With GW (G0W0 from PBEsol), we obtain for orthorhombic SnGeSe₂ in Pmn2₁ (-0.5% uniaxial strain along [100]) a theoretical smallest direct gap of 1.242 eV.